Computed values

Zn2Hg3CdSe6 (space group P3m1) | DFT (r2SCAN) | density ρ: 6.714 g/cc | ⟨dNN⟩: 2.565 Å | lattice constant a: 4.231 Å | unit cell dimension c: 21.04 Å | average nearest-neighbor distance at the 4-coordinate Se site: 2.607 Å
Al2AsP (space group P3m1) | DFT (LDA) | incompressibility: 81 GPa